DFT results

(10-11)-oriented hexagonal Au2Pa surface (P6/mmm) by r2SCAN+rVV10 -> E_surf 1.69 J/m2
Nb2W3 (I4/mmm), (105) surface by r²SCAN -> E_surf 3.05 J/m2
SrGaN (P4/nmm), (110) surface by r²SCAN -> E_surf 0.51 J/m2
ScPd6Cu (Fm-3m), (111) surface by r²SCAN -> E_surf 1.45 J/m2
(311)-oriented monoclinic ZrGe7Si16S48 surface (C2) by r²SCAN -> E_surf 0.26 J/m2
(010)-oriented orthorhombic AlIn2N3 surface (Imm2) by r2SCAN+rVV10 -> E_surf 1.95 J/m2
(11-23)-oriented rhombohedral Ti3ON surface (R3c) by r²SCAN -> E_surf 1.96 J/m2
(010)-oriented monoclinic BeZnSi2N4 surface (Pc) by r²SCAN -> E_surf 2.33 J/m2
(-111)-oriented triclinic W8MgBa7N24 surface (P1) by r²SCAN (remark: may be polar) -> E_surf 0.65 J/m2
(110)-oriented 3C-SiC surface by r²SCAN -> E_surf 3.19 J/m2; vs measured: SiC (phase not stated): mean surface energy = 2.8 J/m² (ceramic)
(21-30)-oriented hexagonal Sn3Zr5Si surface (P63/mcm) by r²SCAN -> E_surf 1.62 J/m2
(331)-oriented cubic V2In2O7 surface (Fd-3m) by r2SCAN+U+rVV10 -> E_surf 1.22 J/m2
(010)-oriented orthorhombic Sn4La3 surface (Cmcm), alternate slab termination by GGA-PBEsol -> E_surf 0.81 J/m2
(011)-oriented triclinic MgC20N2F28 surface (P-1) by r2SCAN+rVV10 -> E_surf 0.11 J/m2
(001)-oriented orthorhombic ZnHf3N surface (Cmcm) by r²SCAN -> E_surf 2.15 J/m2
(100)-oriented cubic HgSc3N surface (Pm-3m) by r²SCAN -> E_surf 1.59 J/m2